- (010) 180° domain wall in orthorhombic Pca21 Zr0.875Ce0.125O2, wall without reversal of the tetragonal pattern, polar layer facing polar layer, one random supercell of 216 sites: r²SCAN+rVV10 mean Zr bond length in the bulk-like region of a domain 2.166 Å, mean Ce bond length in the bulk-like region of a domain 2.287 Å, mean bond length dav of Zr in the domain-wall layer 2.216 Å, mean bond length dav of Ce in the domain-wall layer 2.343 Å
- BaTiO3 in the perovskite structure with 2 Sr and 2 Zr substituting for Ba and Ti, respectively, per 8 f.u., SQS, no configurational averaging, zero stress, space group: Cm: r²SCAN+rVV10 (remark: not checked against measurements) average bond length dav of Zr 2.074 Å, length of the shortest bond to any zirconium atom 2.030 Å, ECoN(Zr) 6, largest deviation of Zr from its ideal lattice site 0.06 Å, largest deviation of O from its ideal lattice site 0.10 Å